Simulation summary

compound; system; theory; remark; isotropic hyperfine parameter a for ¹¹B [MHz]; A_dip(¹¹B) (A∥ = A_iso + 2A_dip) [MHz]; boron-11 quadrupole coupling constant (QCC) [MHz]; Voronoi spin population of the atom [electrons]
h-BN; B vacancy, at the measured lattice, charge 0, spin 1/2, about C2v symmetry, nucleus: B with 3 N at 1.41 to 1.46 Å, 2.96 Å from the atom with the most spin, mean of 2 alike; DD-PBE0 on HSE06 geometries; may be spin-contaminated; 8.11; -6.36; 3.49; -0.006